cubic SbTeY$_{2}$ [Fd-3m] by MACE-MPA-0 (machine-learned potential) => polycrystalline transverse sound velocity 2.262 km s⁻¹, Debye characteristic temperature from elastic data 241.8 K
tetragonal Ta-Mn-Co compound Ta$_{5}$Mn$_{4}$Co [P4/mmm] by PBEsol => polycrystalline transverse sound velocity 2.681 km s⁻¹, Debye characteristic temperature from elastic data 371.9 K
ZnGa2Po4 [Aem2] by PET-MAD-S 1.6 (machine-learned potential) => polycrystalline transverse sound velocity 1.505 km s⁻¹, Debye characteristic temperature from elastic data 155.4 K
tetragonal Ta-Nb-W-Mo compound TaNbWMo [P4$_{2}$22] by PET-OMat-S (machine-learned potential) => polycrystalline transverse sound velocity 2.103 km s⁻¹, Debye characteristic temperature from elastic data 274.8 K
trigonal Mg-Co-Ag compound Mg$_{6}$Co$_{2}$Ag [P-3m1] by r2SCAN => polycrystalline transverse sound velocity 2.913 km s⁻¹, Debye characteristic temperature from elastic data 368.2 K
tetragonal CCrN$_{2}$Nb$_{2}$ [I4/mmm] by PBEsol => polycrystalline transverse sound velocity 4.266 km s⁻¹, Debye characteristic temperature from elastic data 653.1 K
orthorhombic cadmium mercury zinc sulfide (CdHgZn$_{2}$S$_{4}$) [Ama2] by Stillinger-Weber (force field) => polycrystalline transverse sound velocity 2.392 km s⁻¹, Debye characteristic temperature from elastic data 283.6 K
triclinic copper molybdenum oxide (Cu$_{2}$Mo$_{2}$O$_{7}$) [P-1] by r2SCAN => polycrystalline transverse sound velocity 2.031 km s⁻¹, Debye characteristic temperature from elastic data 295.9 K
tetragonal Ca-Rh compound Ca$_{2}$Rh [I4/mcm] by PBEsol => polycrystalline transverse sound velocity 2.342 km s⁻¹, Debye characteristic temperature from elastic data 267.3 K
CdPb3SSe3 [Immm], Imm2 order with 42% unlike pairs by SevenNet-l3i5 (machine-learned potential) => polycrystalline transverse sound velocity 1.527 km s⁻¹, Debye characteristic temperature from elastic data 167.2 K
hexagonal Ca-Cu-Bi compound CaCuBi [P6$_{3}$mc] by SOGGA => polycrystalline transverse sound velocity 2.209 km s⁻¹, Debye characteristic temperature from elastic data 257.3 K
HfTi2Pt4Sb4 [Aem2] by PET-OMat-S (machine-learned potential) => polycrystalline transverse sound velocity 2.168 km s⁻¹, Debye characteristic temperature from elastic data 256.8 K
tetragonal Ag-Pd-Zn compound AgPd$_{2}$Zn [P4/mmm], Cmmm symmetry prior to relaxation by HSE06 => polycrystalline transverse sound velocity 1.921 km s⁻¹, Debye characteristic temperature from elastic data 259.6 K
tetragonal Fe-Ir-In compound FeIr$_{4}$In$_{3}$ [P4/mmm] by PBEsol => polycrystalline transverse sound velocity 2.171 km s⁻¹, Debye characteristic temperature from elastic data 290.0 K
tetragonal Ta-Fe-Cu compound Ta$_{2}$FeCu [P4/mmm], in the unit cell of Hf$_{2}$FeCu by PBEsol => polycrystalline transverse sound velocity 1.574 km s⁻¹, Debye characteristic temperature from elastic data 212.0 K
monoclinic scandium yttrium selenide (ScYSe$_{3}$) [P2$_{1}$/m] by HSE06 => polycrystalline transverse sound velocity 2.166 km s⁻¹, Debye characteristic temperature from elastic data 238.7 K